DFT results

Q: What does TASK give for V_O near the SiO₂/GaN interface on the polar faces of GaN (interface 1, GaN (0001) (Ga face)/amorphous SiO₂, d = 4.4 Å into the SiO₂, site bonded to 2 Si atoms) (remark: one site in one model; one charge is only metastable; the defect moves or rebonds away from this site; a nearby site is lower; a lower state of another sort isn't counted; not converged with the cell's size; the same calculation in HSE06 missed its lab check)?
A: The thermodynamic charge transition level ε(+2/+1) referenced to the GaN valence band maximum is 6.31 eV.

Task: estimate the r²SCAN result for an O atom (bonded to 2 In and 2 Zn; 2.42 Å from the defect) at an O vacancy holding two H (charge +2; as one H on metal and a hydroxyl; the missing O was bonded to 1 In and 3 Zn; nearest metals Zn at 1.8 Å, In at 2.0 Å, Zn at 2.4 Å, Zn at 2.4 Å and In at 3.6 Å) in amorphous In-Ga-Zn oxide (In:Ga:Zn = 5:1:6) (remark: such values missed their lab check; a learned potential made the glass; includes a lasting rearrangement of the glass).
Answer: ¹⁷O quadrupolar coupling constant C_Q -3.10 MHz and electric-field-gradient (EFG) asymmetry η 0.23